Computed values

the aqueous cleavage of the Si-N bond of SiF3-N(SiH3)2 (a cluster model of silicon nitride) by HO2⁻ (keeping its O-O bond), 3 further explicit waters, etchant at 1 mol/L, associative path
functional: ωB97M-V/SMD//B3LYP-D4
remark: this method missed its lab check; no saddle was found, so a constrained structure stands in for it
electronic energy of the first transition state relative to the separated reactants (Si-O forms): -31.3 kJ/mol

In–As bond oxidation in InCl₂(H₂O)-AsH₂ (InAs cluster model) by aqueous H₂O₂, 1 M etchant, +3 explicit H2O, multi-step oxidation
functional: ωB97M-V/SMD//B3LYP-D4
remark: this method missed its lab check; probably too high, as this functional overestimates saddles with a long O-O bond; includes the metal's uptake of water; the metal may hold too few waters
electronic energy of the first transition state relative to the separated reactants (As-O forms, O-O breaks and 3 H transfers): 62.5 kJ/mol

Si-Ge bond oxidation in an aqueous medium with ClO⁻ as the oxidant (SiGe represented by a Si(GeH₃)(OH)₂-GeH₃ cluster), 1 M etchant, +3 explicit H2O, multi-step oxidation
functional: ωB97M-V/SMD//B3LYP-D4
remark: this method missed its lab check; the vibrations don't confirm a saddle
electronic energy of the first transition state relative to the separated reactants (Si-O forms): -35.4 kJ/mol

the aqueous cleavage of the Si-O bond of SiF2-O in the ring SiF2O(SiH2O) (a cluster model of strained SiO2) by F⁻, 3 further explicit waters, etchant at 1 mol/L, associative path
functional: ωB97M-V/SMD//B3LYP-D4
remark: this method missed its lab check; no saddle was found, so a constrained structure stands in for it
electronic energy of the first transition state relative to the separated reactants (Si-F forms): -24.0 kJ/mol

Si-Ge bond oxidation in an aqueous medium with HO₂⁻ as the oxidant (SiGe represented by a SiH₂F-GeH₃ cluster), 1 M etchant, +3 explicit H2O, multi-step oxidation
functional: ωB97M-V/SMD//B3LYP-D4
remark: this method missed its lab check; no saddle was found, so a constrained structure stands in for it
electronic energy of the first transition state relative to the separated reactants (Si-O forms): -23.3 kJ/mol

the aqueous cleavage of the Ge-Sn bond of GeF3-SnH3 (a cluster model of GeSn) by OH⁻, 3 further explicit waters, etchant at 1 mol/L, associative path
functional: ωB97M-V/SMD//B3LYP-D4
remark: this method missed its lab check; no saddle was found, so a constrained structure stands in for it
electronic energy of the first transition state relative to the separated reactants (Ge-O forms and H transfer): -24.9 kJ/mol

Ge-O bond breaking by H2O in the water-solvated GeCl₃-OGeH₃ cluster model of GeO₂, 3 additional explicit water molecules, pure water, associative mechanism
functional: ωB97M-V/SMD//B3LYP-D4
remark: this method missed its lab check; the vibrations don't confirm a saddle
electronic energy of the first transition state relative to the separated reactants (Ge-O forms): -16.0 kJ/mol
electronic energy of the fourth transition state relative to the separated reactants (Ge-O breaks): -16.8 kJ/mol

reaction of the F⁻ anion with GeHF₂–SiH₃ (model compound for SiGe) that cleaves the Ge–Si linkage in water, 3 additional explicit water molecules, 1 M etchant, associative mechanism
functional: ωB97M-V/SMD//B3LYP-D4
remark: this method missed its lab check; no saddle was found, so a constrained structure stands in for it
electronic energy of the first transition state relative to the separated reactants (Ge-F forms): -29.8 kJ/mol

HO₂⁻-induced In–O scission in In(OH)₂(H₂O)-OIn(OH)₂(H₂O) (a cluster mimicking In₂O₃) in aqueous medium via a pathway that preserves the reagent's O–O bond, 3 additional explicit water molecules, 1 M etchant, pathway in which the metal first binds the incoming group
functional: ωB97M-V/SMD//B3LYP-D4
remark: this method missed its lab check; no saddle was found, so a constrained structure stands in for it; includes the metal's uptake of water; the metal may hold too few waters; forms with a further bridge, which can be much lower, were left out
electronic energy of the first transition state relative to the separated reactants (In-O forms): -126.9 kJ/mol

the aqueous oxidation of the Si-Si bond of SiF3-Si(SiH3)3 (a cluster model of silicon) by HO2⁻, 3 further explicit waters, etchant at 1 mol/L, multistep oxidation
functional: ωB97M-V/SMD//B3LYP-D4
remark: this method missed its lab check; no saddle was found, so a constrained structure stands in for it
electronic energy of the first transition state relative to the separated reactants (Si-O forms): -39.5 kJ/mol